Calculated properties

ωB97X-D3(BJ) run on gaseous AsHPh⁻, singlet, anion of: hydrido(phenyl)arsenic finished: charge on the As atom from Hirshfeld population analysis (HPA) = -0.45 e, Hirshfeld charge q of the H atom bonded only to the central As = -0.08 e, Hirshfeld charge on the phenyl ligand = -0.47 e
r²SCAN+rVV10 run on antipolar orthorhombic (Pbca) HfO₂ with Al on 6.25% of cation sites, compensating vacancies on 1.56% and uncompensated vacancies on 1.56% of O sites, cell and ions relaxed to zero stress, single Hf₃₀Al₂O₆₂ SQS cell (remark: not checked against measurements) finished: energy referenced to the polar Pca21 structure = 12.0 meV per formula unit
r²SCAN on r²SCAN+rVV10 geometries run on bare Rh(111), C atom (bonded to 3 H and C; 6.5 Å above the adsorbate-free surface's top heavy atom) of intact adsorbed Si(OEt)4, coverage 1.01 per nm² finished: ground-state Bader charge of C = -0.01 e
HSE06 on r²SCAN geometries run on amorphous In-Ga-Zn-O (In:Ga:Zn = 1:3:2), Ga atom (bonded to 4 O; 3.11 Å from the defect) at an O vacancy (charge 0; the missing O was bonded to 1 In, 1 Ga and 1 Zn; nearest metals Zn at 1.5 Å, Ga at 1.6 Å, In at 2.5 Å, Ga at 3.1 Å and Ga at 3.1 Å) (remark: such values missed their lab check; a learned potential made the glass) finished: NQCC C_Q for Ga-71 = 17.1 MHz